With r2SCAN+rVV10, we obtain for the etch step (*C)2(*CH)CH + HF(g) → (*C)2CHF + *CH2 (HF breaking the C-C dimer bond) on diamond(100)-(2×1), with one H on each dimer atom (1.01 nm² cell) a C-F distance at the transition state (a bond that the reaction forms) of 2.31 Å, a C-H distance at the transition state (a bond that the reaction forms) of 1.14 Å, a scissile F–H bond length in the transition structure of 1.71 Å, a TS bond distance of the C–C bond cleaved in the reaction of 2.49 Å and a lower bound for the imaginary wavenumber at the transition state of 220 cm-1.